First-principles data

Within B2GP-PLYP-D3(BJ)//ωB97X-D3(BJ), the gas-phase dissociative electron attachment e⁻ + HfF2Cl2 → HfFCl2⁻ + F (remark: not checked against measurements) is found to have a reaction threshold energy from thermochemistry at 0 K of 5.55 eV. gaseous HfH3⁺ (cation of: hafnium trihydride) was studied in ωB97M-V//ωB97X-D3(BJ), where its multiplicity of the electronic ground state equals 1. Within unimolecular rate theory on PBE0-D3(BJ), gaseous CH4 (10 Pa in N2 carrier gas at 100 Pa) (remark: the same calculation in ωB97M-V missed its lab check on main-group rates) is found to have a lg(k_upper / s⁻¹) at 100 °C, one-step unimolecular decomposition, sum over channels of -46.3, a lg(k_upper / s⁻¹) at 200 °C, one-step unimolecular decomposition, sum over channels of -33.9, a lg(k_upper / s⁻¹) at 300 °C, one-step unimolecular decomposition, sum over channels of -25.8 and a lg(k_upper / s⁻¹) at 400 °C, one-step unimolecular decomposition, sum over channels of -20.1. the second transition state in the aqueous cleavage of the Si-N bond of Si(NH2)2(OH)-N(SiH3)2 (a cluster model of silicon nitride) by HF with H3O⁺ (3 further explicit waters, etchant at 1 mol/L, its parts already together, associative path; at this point: 2 H transfers) was studied in ωB97M-V/SMD//B3LYP-D4, where its Si-N Wiberg bond order (bond to the leaving group) equals 0.68, its IAO-derived charge of the silicon center equals 1.81 e and its intrinsic atomic orbital (IAO) charge of the departing nitrogen equals -1.34 e.